First-principles data

rev-vdW-DF2 predicts that the reaction Al(CH3CH(CH2)CH3)2(dmap)* → Al(CH3CH(CH2)CH3)2* + dmap* on Al-terminated θ-CuAl2(001) (dmap: 1-dimethylamino-2-propoxide) (remark: the barrier may be too low, as DFT didn't follow the whole path; DFT didn't follow the whole path) has an Al-O bond length in the transition state (breaking bond) of 2.84 angstrom, a magnitude of the imaginary vibrational wavenumber at the saddle point, slab kept rigid of 97 cm-1, a total net Bader charge of the adsorbed species in the TS geometry of -0.98 e and a zero-point energy contribution to the forward activation barrier of -0.02 eV.

rev-vdW-DF2 predicts that the fragmentation of surface-bound Al(CH3CH(CH3)O)(CH3) into Al(CH3) and CH3CH(CH3)O adsorbates on the aluminum-terminated (110) facet of Al3Ti (remark: the saddle has no imaginary mode on a rigid slab) has an Al-O bond length in the transition state (breaking bond) of 3.19 angstrom, a total net Bader charge of the adsorbed species in the TS geometry of -1.22 e and a zero-point energy contribution to the forward activation barrier of -0.02 eV.